Within r²SCAN-L, a neutral Cr vacancy in V6CrGe in Pm-3 (32-atom cell, from the pure elements) (remark: doubtful: it includes the strain energy of another functional's geometry) is found to have an energy of formation of 2.69 eV.
Neutral antisite hafnium on the zinc sublattice in monoclinic Hf4ZnN2 in P21/m (28-atom simulation cell, with respect to the elemental phases) was studied in HSE06 hybrid DFT (remark: doubtful: it includes the strain energy of another functional's geometry), where its energy of formation equals 3.36 eV.
Neutral interstitial zinc in monoclinic CdZnIn4O8 in C2/m (28-atom simulation cell, with respect to the elemental phases) was studied in r2SCAN meta-GGA, where its energy of formation equals 2.02 eV.
Neutral antisite scandium on the indium sublattice (site 3 of 3) in orthorhombic Sc5In3N8 in Cmmm (32-atom simulation cell, with respect to the elemental phases) was studied in DFT (PBEsol), where its energy of formation equals -4.66 eV.
A neutral Au vacancy (site 2 of 3) in PtAu3 in C2/m (32-atom cell, Pt-rich) was studied in DFT (PBEsol), where its energy of formation equals 1.11 eV.
Within PET-OMat-S (machine-learned potential), neutral antisite aluminum on the gallium sublattice (site 1 of 3) in monoclinic Ga3Al2N4P in Cm (30-atom simulation cell, with respect to the elemental phases) is found to have an energy of formation of -1.46 eV.
Within DFT (PBEsol), the neutral zinc vacancy (4-fold site) in rhombohedral RbZn4P3 in R-3m (32-atom simulation cell, with respect to the elemental phases) (remark: doubtful) is found to have an energy of formation of 0.97 eV.
Within HSE06 hybrid DFT, the neutral calcium vacancy in tetragonal Ca2Ni4InSi3 in P-4m2 (30-atom simulation cell, with respect to the elemental phases) (remark: doubtful: it includes the strain energy of another functional's geometry) is found to have an energy of formation of 3.45 eV.
Within r²SCAN+D3(BJ), a neutral Li interstitial in ZrTiGe4O12 in C2 (36-atom cell, from the pure elements) is found to have an energy of formation of -1.82 eV.
Neutral antisite titanium on the germanium sublattice (next to 5 Ge, 2 Mo and 3 Ti) in orthorhombic TiMo2Ge6 in C222 (36-atom simulation cell, with respect to the elemental phases) was studied in r2SCAN meta-GGA, where its energy of formation equals -0.37 eV.
Within r2SCAN meta-GGA, the neutral tantalum vacancy in tetragonal TaFePt2 in P4/mmm (32-atom simulation cell, with respect to the elemental phases) is found to have an energy of formation of 1.03 eV.
Within DFT (PBEsol), the neutral zirconium vacancy in rhombohedral ZrNb3C4 in R-3m (32-atom simulation cell, with respect to the elemental phases) is found to have an energy of formation of 6.80 eV.
Within DFT (PBEsol), the neutral nitrogen vacancy in monoclinic Y4N2S2Se in C2/m (27-atom simulation cell, with respect to the elemental phases) is found to have an energy of formation of 3.29 eV.
A neutral Cs interstitial in CsKIn2Pb2 in P4mm (24-atom cell, from the pure elements) was studied in DFT (PBEsol) (remark: doubtful), where its energy of formation equals 0.75 eV.
Within DFT (PBEsol), the neutral magnesium vacancy (13-fold site) in hexagonal Mg6In2Ga in P-62m (27-atom simulation cell, with respect to the elemental phases) (remark: doubtful) is found to have an energy of formation of 0.82 eV.
The neutral indium vacancy (site 4 of 7) in monoclinic In7As3Sb4 in Cm (42-atom simulation cell, with respect to the elemental phases) was studied in r2SCAN meta-GGA, where its energy of formation equals 2.53 eV.
Within HSE06 hybrid DFT, neutral antisite zinc on the cadmium sublattice in orthorhombic CdZn2S3 in Imm2 (30-atom simulation cell, with respect to the elemental phases) (remark: doubtful: it includes the strain energy of another functional's geometry) is found to have an energy of formation of -0.40 eV.
Within PET-OMat-S (machine-learned potential), a neutral Ag vacancy (next to 7 Ag, 1 Ga and 4 Sn) in Ag4GaSn in C2/m (24-atom cell, from the pure elements) is found to have an energy of formation of 0.37 eV.
Within DFT (PBEsol), the neutral zinc vacancy (site 2 of 2) in monoclinic HZn2BO4 in P21 (32-atom simulation cell, with respect to the elemental phases) is found to have an energy of formation of 6.05 eV.
Within MACE-MPA-0 (machine-learned potential), neutral antisite gold on the germanium sublattice (site 1 of 2) in tetragonal Y8AuGe5 in I-4 (28-atom simulation cell, with respect to the elemental phases) is found to have an energy of formation of 0.71 eV.
Within HSE06 hybrid DFT, a neutral Pt vacancy (next to 2 Ir and 10 Pt) in IrPt7 in Fm-3m (32-atom cell, Ir-rich) (remark: doubtful: it includes the strain energy of another functional's geometry) is found to have an energy of formation of 0.92 eV.
Neutral antisite niobium on the platinum sublattice in orthorhombic Nb4Pt in Fmmm (35-atom cell, Nb-rich growth conditions) was studied in r²SCAN+SOC (remark: doubtful: it includes the strain energy of another functional's geometry), where its energy of formation equals -0.18 eV.
Within DFT (PBEsol), the neutral oxygen vacancy (next to 2 Sn) in cubic Ba4SrSn3O12 in Im-3m (40-atom simulation cell, with respect to the elemental phases) is found to have an energy of formation of -0.80 eV.
The neutral carbon vacancy (site 7 of 8) in triclinic Hf5Ti3C8 in P1 (48-atom simulation cell, with respect to the elemental phases) was studied in MACE-MPA-0 (machine-learned potential), where its energy of formation equals 0.72 eV.